monoclinic ZrO2 [P21/c], Nb on Zr's site next to Si on Zr's site, charge -1, spin 1, about C1 symmetry, nucleus: Nb with 7 O at 2.15 to 2.30 Å, part of the defect and with the most spin by r2SCAN on HSE06 geometries (remark: transition-metal guests' couplings missed their lab check; the orbital term is left out, and may be large; in a test radical the isotropic part was over 25% off the all-electron value) → axial part (A∥ − A_iso)/2 of the niobium-93 hyperfine tensor 24.1 MHz